With RPBE, we obtain for fcc La in Fm-3m a density of states within about 0.2 eV of the Fermi level of 1.588 states/eV per atom and a mean Fermi velocity of 4.978 10⁵ m/s.